crystal	symmetry	theory	remark	bulk modulus [GPa]
triclinic In2Si2S3O3	P1, #1	SevenNet-0 (machine-learned potential)	-	47
hexagonal Zr2CAs	P6_3/mmc, #194	PBEsol	-	172
tetragonal iron thallium germanide Fe6TlGe	P4/mmm, #123	PBEsol	-	187
tetragonal Mg2Zr3Cu intermetallic	P4/mmm, #123	MACE-MPA-0 (machine-learned potential)	doubtful: the cell is unstable against strain in DFT	66